Computed values

cubic BN, H–vacancy defect pair (H_i–V_N), charge +1, spin 1/2, about C3v symmetry, nucleus: B with 4 N at 1.55 to 1.59 Å, 4.3 Å from the atom with the most spin, mean of 3 alike by r2SCAN on HSE06 geometries → ¹¹B nuclear quadrupole coupling eQV_zz/h 0.49 MHz, Voronoi atomic spin population ρ 0.008 electrons